DFT results

Compound & Space group & System & Theory & Remark & ΔE$_{sub}$ [eV] \\
\hline
orthorhombic Cd$_{4}$ZnS$_{4}$Se & Imm2 & point defect $\mathrm{Hg_{Cd}}$ (site 4 of 4), 1 out of 12 & r2SCAN meta-GGA & - & 1.21 \\
orthorhombic MgCd$_{2}$O$_{3}$ & Cmc2$_{1}$ & point defect $\mathrm{Ag_{Cd}}$, 1 out of 12 & MACE-MPA-0 (machine-learned potential) & - & 2.40 \\
As2SSe2 & C2/m & Si substituting for As (6-fold site), 1 in 12 & mBEEF & doubtful: it includes the strain energy of another functional's geometry & -0.27 \\
rhombohedral LaZrN$_{2}$ & R-3m & point defect $\mathrm{P_{N}}$, 1 out of 14 & DFT (PBEsol) & - & 2.07 \\
orthorhombic Cu$_{2}$HgSiSe$_{2}$Te$_{2}$ & Fmm2 & point defect $\mathrm{Ga_{Hg}}$, 1 out of 4 & MS-PBEl & doubtful: it includes the strain energy of another functional's geometry & 0.23 \\
tetragonal Rh$_{4}$ZnGe$_{2}$ & P4/mmm & point defect $\mathrm{Li_{Zn}}$, 1 out of 4 & r2SCAN meta-GGA & - & -0.33 \\
Pd3AuSb8 & R-3 & Bi substituting for Sb (next to 1 Au, 2 Pd and 1 Sb), 1 in 16 & r2SCAN+rVV10+SOC & doubtful: it includes the strain energy of another functional's geometry & 0.33 \\
tetragonal TaZn$_{3}$ & P4/mmm & point defect $\mathrm{W_{Ta}}$, 1 out of 8 & r2SCAN meta-GGA & doubtful: it includes the strain energy of another functional's geometry & 0.98 \\
hexagonal CaPd$_{4}$Ga$_{6}$ & P-6m2 & point defect $\mathrm{Ni_{Pd}}$ (9-fold site), 1 out of 12 & r2SCAN meta-GGA & - & 0.35 \\
monoclinic Ta$_{3}$W$_{12}$Mo & C2/m & point defect $\mathrm{Bi_{W}}$ (site 5 of 6), 1 out of 36 & HSE06 hybrid DFT & doubtful & 3.05 \\
ZrAu3Al2 & P63/mmc & Pd substituting for Au (11-fold site), 1 in 18 & r2SCAN meta-GGA & - & -0.75 \\
triclinic InGa$_{2}$As$_{3}$ & P1 & point defect $\mathrm{Sn_{In}}$, 1 out of 6 & PET-OMat-S (machine-learned potential) & - & 0.49 \\
tetragonal TaMoN & P4/nmm & point defect $\mathrm{Re_{Ta}}$, 1 out of 8 & r2SCAN-L & doubtful: it includes the strain energy of another functional's geometry & 3.29 \\
orthorhombic Zr$_{2}$Ta$_{2}$MoC$_{5}$ & Imm2 & point defect $\mathrm{B_{C}}$ (site 2 of 5), 1 out of 15 & HSE06 hybrid DFT & - & -0.08 \\
Na3Pt10Si5 & R32 & Ag substituting for Pt (site 1 of 3), 1 in 20 & r2SCAN+SOC & - & 0.54 \\
Ta4Pt5Ge5 & P1 & Si substituting for Ge (9-fold site), 1 in 10 & vdW-DF3-opt2 & doubtful: it includes the strain energy of another functional's geometry & -0.21 \\
CsAgTeS3 & P21/c & Se substituting for S (site 3 of 3), 1 in 12 & MACE-MPA-0 (machine-learned potential) & - & 0.04 \\
tetragonal AuSnSb$_{2}$ & I-42d & point defect $\mathrm{In_{Sn}}$, 1 out of 8 & HSE06 hybrid DFT & - & 0.07 \\
cubic Ni$_{6}$Zn$_{2}$C & Fm-3m & point defect $\mathrm{Al_{Zn}}$, 1 out of 8 & DFT (PBEsol) & doubtful & -1.02 \\
tetragonal ScHfPd$_{6}$ & P4/mmm & point defect $\mathrm{Cu_{Pd}}$ (next to 8 Pd and 4 Sc), 1 out of 24 & vdW-DF-C09 & doubtful: it includes the strain energy of another functional's geometry & 0.62 \\
monoclinic ScIn$_{3}$S$_{6}$ & P2$_{1}$/m & point defect $\mathrm{Sn_{Sc}}$, 1 out of 4 & optPBE-vdW & doubtful: it includes the strain energy of another functional's geometry & 4.15 \\
4Ha-TaSe$_{2}$ & - & point defect $\mathrm{Mg_{Ta}}$ (site 3 of 3), 1 out of 16 & SevenNet-l3i5 (machine-learned potential) & doubtful: it includes the strain energy of another functional's geometry & 0.56 \\
tetragonal Fe$_{2}$Pt$_{9}$Au & P4/mmm & point defect $\mathrm{Al_{Pt}}$ (site 3 of 4), 1 out of 36 & PET-OMat-S (machine-learned potential) & - & -2.07 \\
cubic Nb$_{3}$In & Pm-3n & point defect $\mathrm{Zn_{Nb}}$, 1 out of 24 & HSE06 hybrid DFT & doubtful: it includes the strain energy of another functional's geometry & -0.27 \\
trirutile Ta$_{2}$VO$_{6}$ & - & point defect $\mathrm{S_{O}}$ (site 2 of 2), 1 out of 24 & DFT (PBEsol) & not the ground state; doubtful: it includes the strain energy of another functional's geometry & 4.52 \\
hexagonal Pt$_{3}$Ag & P-6m2 & point defect $\mathrm{Au_{Ag}}$, 1 out of 9 & r2SCAN+SOC & doubtful: it includes the strain energy of another functional's geometry & 0.07 \\
trigonal In$_{3}$Al$_{3}$P$_{2}$As$_{4}$ & P3m1 & point defect $\mathrm{Ge_{P}}$ (next to 4 Al), 1 out of 6 & BEEF-vdW & doubtful: it includes the strain energy of another functional's geometry & 1.71 \\
alpha-MoTe$_{2}$ & - & point defect $\mathrm{Lu_{Mo}}$, 1 out of 8 & vdW-DF-C09 & doubtful: it includes the strain energy of another functional's geometry & -0.59 \\
CdZnSeTe & I212121 & Sb substituting for Se (site 2 of 2), 1 in 8 & HSE06 hybrid DFT & doubtful: it includes the strain energy of another functional's geometry & 2.24 \\
trigonal HfV$_{3}$Al$_{2}$C$_{2}$ & P3m1 & point defect $\mathrm{Ti_{V}}$ (site 3 of 3), 1 out of 12 & r2SCAN+SOC & doubtful: it includes the strain energy of another functional's geometry & -0.44 \\
Ti3Al7 & P-1 & Ga substituting for Al (site 3 of 4), 1 in 21 & DFT (PBEsol) & - & -0.10 \\
Heusler MnCo$_{2}$Si & Fm-3m & point defect $\mathrm{Hf_{Co}}$, 1 out of 16 & PET-OMat-S (machine-learned potential) & - & 1.91 \\